Calculated properties

1. Mo3(P2O7)2 in P-1, triclinic, neutral point defect V_{Mo}: r²SCAN+U change of the net moment by a vacancy 6 μB
2. Pb2PtSe2(010) surface in P1, triclinic: r2SCAN ionization potential 3.96 eV
3. LiOH·H2O in Ama2, orthorhombic: r²SCAN+rVV10 density 1.58 g/cm³, energy above competing phases 13 meV/atom, cohesive energy 3.76 eV/atom [measured: LiOH(H2O) (monoclinic, C2/m): density 1510 kg/m³ (298 K)]
4. Lu3Ag2Zn2(112) surface in I4/mmm, tetragonal: r2SCAN work function 3.55 eV
5. W4Ir4In3Ga(311) surface in P-43m, cubic: PBEsol surface energy 2.15 J/m2
6. Li2CoN in C2/m, monoclinic: r2SCAN density 3.13 g/cm³, energy above competing phases 42 meV/atom, cohesive energy 3.50 eV/atom
7. Ba6La3Cu6Ta3O25 in Pmm2, (001) surface: r2SCAN surface energy 1.01 J/m2
8. Mg4Rh4Pt3Ge6 in Pm-3n: r2SCAN bulk modulus 151 GPa
9. FrAt in Pm-3m, cubic: r²SCAN+rVV10 shear modulus 8 GPa, Young's modulus 20 GPa
10. Hf3Ni3As4 in I-43d: r²SCAN+rVV10 formation energy -0.88 eV/atom
11. Ti3Ge in I4/mmm, (100) surface: r2SCAN work function 3.96 eV
12. Cu3In3Al2As2Se6 in I-43m, cubic: r²SCAN+rVV10 density 5.30 g/cm³, energy above competing phases 27 meV/atom, cohesive energy 3.69 eV/atom